According to r2SCAN, Sr2Ir4GaGe3 [P-4m2] (remark: metallic, and in good metals electrons carry most of the heat) has a K/μ of 2.60, a speed of longitudinal sound waves of 4.35 km s⁻¹, a transverse acoustic velocity of 2.19 km s⁻¹, an average acoustic velocity of 2.46 km s⁻¹, a T$_D$ of 275 K and a minimum phonon thermal conductivity of 0.69 W/m·K. According to r2SCAN, MoTa$_3$Zr$_2$ [R$\bar{3}$m] has a resistivity–mean free path product along the worst axis of 12.1 ×10⁻¹⁶ Ω m². At the r2SCAN+rVV10 level, KSeH [P2$_1$/m] shows a ΔE$_{hull}$ of 0.0 meV/atom, a cohesive energy per atom of 2.81 eV per atom and a theoretical density of 2.65 g/cm3. According to r2SCAN, SnTi$_3$C [Cmcm] (remark: metallic, and in good metals electrons carry most of the heat) has a K/μ of 1.62, a speed of longitudinal sound waves of 6.57 km s⁻¹, a transverse acoustic velocity of 3.83 km s⁻¹, an average acoustic velocity of 4.25 km s⁻¹, a T$_D$ of 508 K and a minimum phonon thermal conductivity of 1.3 W/m·K. At the r2SCAN level, PdNi$_3$Y$_2$Ge$_4$ [P$\bar{4}$m2] shows a heat of formation of -0.74 eV per atom. At the r2SCAN level, TaLiH$_4$ [P4/mmm] shows a color coordinate L* of 75, a CIELAB a* of -2, a color parameter b* of 10 and a CIE 1976 a,b chroma of 11. At the r2SCAN+U level, grattarolaite (Fe$_3$O$_7$P) [R3m] shows a conduction-band effective mass of 26.00 mₑ. At the r2SCAN level, SnAlMo$_3$Nb$_3$ [R3] shows a mean imaginary part of the interband dielectric function from 800 to 2500 nm of 59. According to r2SCAN, MoSeI [F-43m] has a shortest Mo–Se bond length of 2.47 Å and a shortest Mo–I bond length of 2.99 Å. At the r2SCAN+rVV10 level, C$_{13}$H$_{11}$Cl$_2$N$_2$Sb [P2$_1$/m] shows a Sb 5s orbital occupancy per atom of 1.8, an occupied Sb 5s band centre relative to the VBM of -6.71 eV, a Sb 5p orbital occupancy per atom of 1.9, an occupied Sb 5p band centre relative to the VBM of -2.63 eV, a Cl 3p orbital occupancy per atom of 5.6 and an occupied Cl 3p band centre relative to the VBM of -1.47 eV. At the r2SCAN+rVV10 level, AlAuTe$_2$ [I$\bar{4}$2m] shows a m*$_{DOS}$ (electrons) of 0.36 mₑ, an effective density of states at the conduction band edge at room temperature of 5.3e+18 per cm³, an energy distance from the lowest conduction band to the next of 0.96 eV, a m$_h$ of 0.45 mₑ, a density of states effective mass of holes of 2.1 mₑ and an effective density of states for holes at room temperature of 7.5e+19 per cm³. According to r2SCAN, CoHf$_3$N [Cmcm] has a saturation magnetisation μ_0M_s of 0.11 T and a spin polarization at the Fermi level of 8 %. At the r2SCAN level, RhSc$_3$Si$_3$ [Pnma] shows a N_3d(E$_F$) of Sc in states/(eV·Sc atom) of 0.62, a N_4d(E$_F$) of Rh in states/(eV·Rh atom) of 0.41 and a N_3p(E$_F$) of Si in states/(eV·Si atom) of 0.16. According to r2SCAN, SnAl$_3$Ni$_{12}$ [P4/mmm] has a nearest-neighbour spacing d(Ni–Ni) of 2.48 Å, a shortest Ni–Al bond length of 2.49 Å and a shortest Ni–Sn bond length of 2.53 Å. At the r2SCAN+rVV10 level, EuSHI [P6$_3$mc] shows a main component V$_{zz}$ of the EFG tensor at Eu of 12.2 ×10²¹ V/m², a η of the EFG at Eu of 0.00, a magnitude of e²qQ/h at the Eu site of 267 MHz, a highest ν$_{NQR}$(Eu) of 80.2 MHz, a main component V$_{zz}$ of the EFG tensor at H of 2.22 ×10²¹ V/m² and a η of the EFG at H of 0.00. At the r2SCAN+rVV10 level, CuSrRb$_2$Cl$_5$ [Cmc2$_1$] shows a calculated lowest direct bandgap of 2.55 eV. According to r2SCAN+rVV10, AgMgSn2Te4 [P2/m] has a λ at the reflectance dip of 520 nm and a reflectance R(λ$_{dip}$) of 44 %. At the r2SCAN level, PdCd$_6$O$_8$ [Fm$\bar{3}$m] shows a shortest Pd–O bond length of 2.02 Å and a shortest Cd–O bond length of 2.33 Å. At the r2SCAN level, AgLiGeF$_6$ [P$\bar{3}$1c] shows a calculated band gap of 3.05 eV. At the r2SCAN level, ZnZr$_3$Hf$_3$Sb$_2$ [P$\bar{6}$2m] shows an interband imaginary permittivity ε″ at 0.5 eV of 34, an interband imaginary permittivity ε″ at 0.75 eV of 29, an interband imaginary permittivity ε″ at 1 eV of 24, an interband imaginary permittivity ε″ at 1.25 eV of 25, an interband imaginary permittivity ε″ at 1.5 eV of 27 and an interband imaginary permittivity ε″ at 2 eV of 19. At the r2SCAN level, Ga$_2$PdSr$_2$ [C2/m] shows a real part of the dielectric function at 633 nm of -8.1 and an Im(ε) at 633 nm of 14. According to r2SCAN, Bi$_2$Zr$_4$Sb [I$\bar{4}$2d] has a color coordinate L* of 72, a CIELAB a* of 0.00, a color parameter b* of 3 and a CIE 1976 a,b chroma of 3. According to r2SCAN, ScSrGe [P4/nmm] has a single-crystal elastic constant C11 of 95.0 GPa, a single-crystal elastic constant C12 of 20.2 GPa, a single-crystal elastic constant C13 of 25.3 GPa, a single-crystal elastic constant C33 of 77.0 GPa, a single-crystal elastic constant C44 of 30.2 GPa and a single-crystal elastic constant C66 of 39.8 GPa. At the r2SCAN+rVV10 level, Rb2KCaCl5 [Immm] shows a magnitude of e²qQ/h at the K site of 1.01 MHz, a highest ν$_{NQR}$(K) of 0.580 MHz, a main component V$_{zz}$ of the EFG tensor at Ca of -0.77 ×10²¹ V/m², a η of the EFG at Ca of 0.74, a magnitude of e²qQ/h at the Ca site of 0.758 MHz and a highest ν$_{NQR}$(Ca) of 0.153 MHz.